Computed values

[r2SCAN + spin-orbit coupling] Ba₂WO₃F₄ (Cc, monoclinic), electrons in the conduction band: thermopower at 600 K for a doping level of 1e+18 cm⁻³ = -752 μV K⁻¹, thermopower at 600 K for a doping level of 1e+19 cm⁻³ = -553 μV K⁻¹, thermopower at 600 K for a doping level of 1e+20 cm⁻³ = -354 μV K⁻¹, thermopower at 600 K for a doping level of 1e+21 cm⁻³ = -147 μV K⁻¹
[r2SCAN + spin-orbit coupling] In₂S₃ (Cmc2₁, orthorhombic), positive charge carriers (holes): thermopower at 600 K for a doping level of 1e+18 cm⁻³ = 767 μV K⁻¹, thermopower at 600 K for a doping level of 1e+19 cm⁻³ = 568 μV K⁻¹, thermopower at 600 K for a doping level of 1e+20 cm⁻³ = 370 μV K⁻¹, thermopower at 600 K for a doping level of 1e+21 cm⁻³ = 175 μV K⁻¹
[r2SCAN + spin-orbit coupling] CaZn(AsO₄)F (C2/c, monoclinic), positive charge carriers (holes): thermopower at 600 K for a doping level of 1e+18 cm⁻³ = 804 μV K⁻¹, thermopower at 600 K for a doping level of 1e+19 cm⁻³ = 605 μV K⁻¹, thermopower at 600 K for a doping level of 1e+20 cm⁻³ = 407 μV K⁻¹, thermopower at 600 K for a doping level of 1e+21 cm⁻³ = 210 μV K⁻¹
[HSE06 + spin-orbit coupling] orthorhombic-I HfO₂ (Pbca, orthorhombic), positive charge carriers (holes): thermopower at 600 K for a doping level of 1e+18 cm⁻³ = 812 μV K⁻¹, thermopower at 600 K for a doping level of 1e+19 cm⁻³ = 614 μV K⁻¹, thermopower at 600 K for a doping level of 1e+20 cm⁻³ = 417 μV K⁻¹, thermopower at 600 K for a doping level of 1e+21 cm⁻³ = 228 μV K⁻¹
[r2SCAN + spin-orbit coupling] Ca₂SnO₂S₂ (C2/m, monoclinic), electrons in the conduction band: thermopower at 600 K for a doping level of 1e+18 cm⁻³ = -708 μV K⁻¹, thermopower at 600 K for a doping level of 1e+19 cm⁻³ = -510 μV K⁻¹, thermopower at 600 K for a doping level of 1e+20 cm⁻³ = -312 μV K⁻¹, thermopower at 600 K for a doping level of 1e+21 cm⁻³ = -122 μV K⁻¹
[HSE06 + spin-orbit coupling] 2H-MoSe₂ (P6₃/mmc, hexagonal), positive charge carriers (holes): thermopower at 600 K for a doping level of 1e+18 cm⁻³ = 576 μV K⁻¹, thermopower at 600 K for a doping level of 1e+19 cm⁻³ = 379 μV K⁻¹, thermopower at 600 K for a doping level of 1e+20 cm⁻³ = 199 μV K⁻¹, thermopower at 600 K for a doping level of 1e+21 cm⁻³ = 82 μV K⁻¹
[HSE06 + spin-orbit coupling] SrCaGaGeN (P21/m), holes: thermopower at 600 K for a doping level of 1e+18 cm⁻³ = 399 μV K⁻¹, thermopower at 600 K for a doping level of 1e+19 cm⁻³ = 310 μV K⁻¹, thermopower at 600 K for a doping level of 1e+20 cm⁻³ = 142 μV K⁻¹
[HSE06 + spin-orbit coupling] SrLaAl₃O₇ (Cmm2, orthorhombic), electrons in the conduction band: thermopower at 600 K for a doping level of 1e+18 cm⁻³ = -488 μV K⁻¹, thermopower at 600 K for a doping level of 1e+19 cm⁻³ = -294 μV K⁻¹, thermopower at 600 K for a doping level of 1e+20 cm⁻³ = -127 μV K⁻¹
[r2SCAN + spin-orbit coupling] TaRhGe (Pnma, orthorhombic), positive charge carriers (holes) (remark: The undoped crystal's own electrons and holes change the coefficient by 10 μV/K or more up to 10²¹ per cm³ at 300 K, up to 10²¹ at 600 K and up to 10²¹ at 900 K, and the second set's often at heavier doping and lower temperature too. Those values hang on the overlap, and on giving electrons and holes the same relaxation time. HSE06 gives these bands no gap): thermopower at 600 K for a doping level of 1e+18 cm⁻³ = 11 μV K⁻¹, thermopower at 600 K for a doping level of 1e+19 cm⁻³ = 12 μV K⁻¹, thermopower at 600 K for a doping level of 1e+20 cm⁻³ = 14 μV K⁻¹, thermopower at 600 K for a doping level of 1e+21 cm⁻³ = 27 μV K⁻¹
[r2SCAN + spin-orbit coupling] MgZn₂Se₃ (Cc, monoclinic), electrons in the conduction band: thermopower at 600 K for a doping level of 1e+18 cm⁻³ = -352 μV K⁻¹, thermopower at 600 K for a doping level of 1e+19 cm⁻³ = -168 μV K⁻¹, thermopower at 600 K for a doping level of 1e+20 cm⁻³ = -52 μV K⁻¹
[r2SCAN + spin-orbit coupling] scheelite LuNbO₄ (I4₁/a, tetragonal), electrons in the conduction band: thermopower at 600 K for a doping level of 1e+18 cm⁻³ = -818 μV K⁻¹, thermopower at 600 K for a doping level of 1e+19 cm⁻³ = -619 μV K⁻¹, thermopower at 600 K for a doping level of 1e+20 cm⁻³ = -421 μV K⁻¹, thermopower at 600 K for a doping level of 1e+21 cm⁻³ = -224 μV K⁻¹
[r2SCAN + spin-orbit coupling] MgZn3S4 (I-42m), holes: thermopower at 600 K for a doping level of 1e+18 cm⁻³ = 710 μV K⁻¹, thermopower at 600 K for a doping level of 1e+19 cm⁻³ = 512 μV K⁻¹, thermopower at 600 K for a doping level of 1e+20 cm⁻³ = 316 μV K⁻¹, thermopower at 600 K for a doping level of 1e+21 cm⁻³ = 139 μV K⁻¹